r²SCAN run on rhombohedral CoRh4Ge2 (R-3m, No. 166) finished: magnetic moment = 0.00 μ_B/atom
r²SCAN run on orthorhombic Mg3ReN4 (Pmn21, No. 31) finished: magnetic moment = 0.12 μ_B/atom
r²SCAN run on LaZrZn4 (P6/mmm) finished: magnetic moment = 0.00 μ_B/atom
r²SCAN run on rhombohedral Nb2Mn3Pt (R-3m, No. 166) finished: magnetic moment = 0.00 μ_B/atom
r²SCAN+U run on tetragonal AgCoPO4 (I-4, No. 82) finished: magnetic moment = 0.00 μ_B/atom
r²SCAN run on monoclinic Ba2Mg2Ag (C2/c, No. 15) finished: magnetic moment = 0.14 μ_B/atom
r²SCAN run on triclinic Sr2AgIrO6 (P-1, No. 2) finished: magnetic moment = 0.00 μ_B/atom
r²SCAN+U+rVV10 run on BiMnO2Cl (P21/m) finished: magnetic moment = 0.00 μ_B/atom
r²SCAN run on monoclinic Rb3CdF6 (P21/c, No. 14) finished: magnetic moment = 0.10 μ_B/atom
r²SCAN+U run on rhombohedral Sr2MnPdO6 (R-3, No. 148) finished: magnetic moment = 0.30 μ_B/atom
r²SCAN run on monoclinic Ti4V3Mo4 (C2/m, No. 12) finished: magnetic moment = 0.00 μ_B/atom
r²SCAN run on Fe3Zn4 (P63/m) finished: magnetic moment = 0.00 μ_B/atom
r²SCAN run on monoclinic V10Mo (C2/m, No. 12) finished: magnetic moment = 0.00 μ_B/atom
r²SCAN+rVV10 run on Tl2HgNpI6 (R3) finished: magnetic moment = 0.30 μ_B/atom
r²SCAN run on Na2RhO3 (C2/m) finished: magnetic moment = 0.17 μ_B/atom
r²SCAN run on cubic Fe15Co (Pm-3m, No. 221) finished: magnetic moment = 2.57 μ_B/atom
r²SCAN run on Cr2MnZnN (Amm2) finished: magnetic moment = 0.00 μ_B/atom
r²SCAN+U run on AgFeGe2O6 (C2/c) finished: magnetic moment = 0.00 μ_B/atom
r²SCAN run on tetragonal V5P4 (I4/m, No. 87) finished: magnetic moment = 0.00 μ_B/atom
r²SCAN run on tetragonal Ti2VCo (P4/mmm, No. 123) finished: magnetic moment = 0.00 μ_B/atom
r²SCAN run on monoclinic KCd(CO3)2 (C2/c, No. 15) finished: magnetic moment = 0.10 μ_B/atom
r²SCAN+rVV10 run on Ta2VSe6 (C2/m) finished: magnetic moment = 0.00 μ_B/atom
r²SCAN run on hexagonal Y10Ga3Sb3 (P-62m, No. 189) finished: magnetic moment = 0.06 μ_B/atom
r²SCAN+rVV10 run on C4H12Cl2FeO4 (P21/c) finished: magnetic moment = 0.00 μ_B/atom